Calculated properties

monoclinic K2Sc3Zr6O6N6 [Cm, no. 8], (001) surface plane | the study of adsorption in HSE06 (starting from r2SCAN's structures) | H2O adsorption energy (HSE06): -0.88 eV
Mg6Pt5Zn [P2/m] | r2SCAN | calculated band-gap energy: 0.0 eV